DFT results

According to DD-RSH-CAM, a substitutional Na impurity at the Zr site (Na_{Zr}) in HfZrO₄ (HZO) [P2₁] (chemically ordered alloy) has a displacement of the Na atom from the lattice site (charge +1) of 0.33 Å.